Computed values

formula  system  method  remark  result
monoclinic ZrO2  Ni replacing Zr, charge +1, spin 1/2, about C1 symmetry, nucleus: Ni with 6 O at 1.84 to 2.05 Å, part of the defect, 1.93 Å from the atom with the most spin  HSE06  transition-metal guests' couplings missed their lab check; a lower, rearranged state exists; much of the isotropic part may be the PAW potential's error; the orbital term is left out, and may be large  A_iso(⁶¹Ni) 18.2 MHz
bilayer WSSe along the AbA BcB → AbA CaC sliding path (bottom layer Se-W-S, top layer S-W-Se, read upward)  under a vertical pressure of 4 GPa, sites lettered from the bottom, anions in capitals  rev-vdW-DF2  not checked against measurements; sensitive to the choice of valence shells  shear domain wall energy (Frenkel-Kontorova model) 1.540 eV/nm; line energy of a tensile domain wall in the Frenkel-Kontorova model 2.423 eV/nm; tensile domain wall width (Frenkel-Kontorova model) 4.09 nm